Computed values

formula	case	theory	remark	result
clean TiN(100)	MoOCl4 adsorbed on a full inhibitor layer of 3-hexyne (bound by hexyne → C6H9* + ½ H2; 2.8 per nm²), less one molecule per cell,, slab cell with a surface area of 1.78 nm²	transition-state theory on r²SCAN+rVV10	not checked against measurements; its electronic state is in doubt; with estimated vibrations	Arrhenius activation energy of molecular desorption (400 °C) 5.35 eV; log10 of the prefactor of molecular desorption in s⁻¹ (400 °C) 18.9; log10 of the rate constant of molecular desorption in s⁻¹ (250 °C) -32.7; log10 of the rate constant of molecular desorption in s⁻¹ (400 °C) -21.2; log10 of the rate constant of molecular desorption in s⁻¹ (550 °C) -13.9
GaN(0001) with a mixed 3:1 OH:H₂O termination, one group on every top Ga atom	HfCl4 adsorbed, slab cell with a surface area of 1.05 nm²	transition-state theory on HSE06-D3(BJ)//r²SCAN+rVV10	not checked against measurements; includes a surface proton's move; the polar slab has an unscreened field; the slab has a lower form	Arrhenius activation energy of molecular desorption (250 °C) 2.19 eV; log10 of the rate constant of molecular desorption in s⁻¹ (150 °C) -7.2; log10 of the rate constant of molecular desorption in s⁻¹ (250 °C) -2.2; log10 of the rate constant of molecular desorption in s⁻¹ (350 °C) 1.2; log10 of the rate constant of molecular desorption in s⁻¹ (450 °C) 3.6
Si0.5Ge0.5(100), with OH on each dimer's Si and H on its Ge, on alternate sides of the row	tetrakis(dimethylamido)hafnium adsorbed on a full inhibitor layer of (dimethylamino)trimethylsilane (bound by SiMe3(NMe2) + H* → SiC3H9* + C2H7N; 3.3 per nm²), less one molecule per cell,, 1.22 nm² cell	transition-state theory on optB88-vdW//r²SCAN+rVV10	not checked against measurements; one random arrangement of the alloy; with estimated vibrations	Arrhenius activation energy of molecular desorption (250 °C) 0.95 eV; log10 of the rate constant of molecular desorption in s⁻¹ (150 °C) 7.8; log10 of the rate constant of molecular desorption in s⁻¹ (250 °C) 10.0; log10 of the rate constant of molecular desorption in s⁻¹ (350 °C) 11.4
clean W(110)	MoO2Cl2 adsorbed on a full inhibitor layer of aniline (bound by aniline → C6H6N* + ½ H2; 2.7 per nm²), slab cell with a surface area of 1.48 nm²	transition-state theory on rev-vdW-DF2//r²SCAN+rVV10	not checked against measurements; with estimated vibrations	Arrhenius activation energy of molecular desorption (400 °C) 2.30 eV; log10 of the rate constant of molecular desorption in s⁻¹ (250 °C) -4.2; log10 of the rate constant of molecular desorption in s⁻¹ (400 °C) 0.7; log10 of the rate constant of molecular desorption in s⁻¹ (550 °C) 3.9